First-principles data

We ran r2SCAN on HSE06 geometries on the Ga_Si-Au_Si associate in silicon (Si) (charge +1, spin 1/2, about Cs symmetry, nucleus: Si with 4 Si at 2.33 to 2.36 Å, 6.14 Å from the atom with the most spin, mean of 2 alike) (remark: the isotropic part lacks core polarization) and found that its isotropic ²⁹Si hyperfine coupling a is -11.5 MHz and its axial ²⁹Si hyperfine coupling b (A∥ = a + 2b) is -3.89 MHz.